DFT results

Calculations on the transition state of the gas-phase ligand exchange Cu(dmap)2 + SiH2Cl2 → CuH(dmap) + SiHCl2OCH(CH2N(CH3)2)(CH3) (doublet path, step 1 of 2; dmap: 1-dimethylamino-2-propoxide) with ωB97X-D3(BJ) yield a d(Cu–O) for the bond broken by the reaction of 2.12 Å, a copper-oxygen bond order from Mayer analysis for the bond that the reaction breaks of 0.25, a d(Si–H) for the bond broken by the reaction of 1.58 Å, a silicon-hydrogen bond order from Mayer analysis for the bond that the reaction breaks of 0.67, a Cu–H distance (bond formed in the reaction) of 1.88 Å and a Mayer bond order of the new Cu–H bond made by the reaction of 0.28.
With ωB97X-D3(BJ), we obtain for the reactant complex of the gas-phase protolysis Cu(dmap)2 + HN(CH3)2 → Cu(N(CH3)2)(dmap) + Hdmap (doublet; Hdmap: 1-dimethylamino-2-propanol, dmap: 1-dimethylamino-2-propoxide) a d(Cu–O) for the bond broken by the reaction of 1.91 Å, a copper-oxygen bond order from Mayer analysis for the bond that the reaction breaks of 1.03, a d(H–N) for the bond broken by the reaction of 1.01 Å, a hydrogen-nitrogen bond order from Mayer analysis for the bond that the reaction breaks of 0.95, a Cu–N distance (bond formed in the reaction) of 2.24 Å and a Mayer bond order of the new Cu–N bond made by the reaction of 0.24.
With ωB97X-D3(BJ), we obtain for the product complex of the gas-phase ligand exchange Cu(dmap)2 + BCl3 → Cu(dmap)Cl + BCl2OCH(CH2N(CH3)2)(CH3) (doublet; dmap: 1-dimethylamino-2-propoxide) a d(Cu–O) for the bond broken by the reaction of 2.08 Å, a copper-oxygen bond order from Mayer analysis for the bond that the reaction breaks of 0.27, a d(B–Cl) for the bond broken by the reaction of 4.00 Å, a boron-chlorine bond order from Mayer analysis for the bond that the reaction breaks of 0.02, a Cu–Cl distance (bond formed in the reaction) of 2.20 Å and a Mayer bond order of the new Cu–Cl bond made by the reaction of 0.88.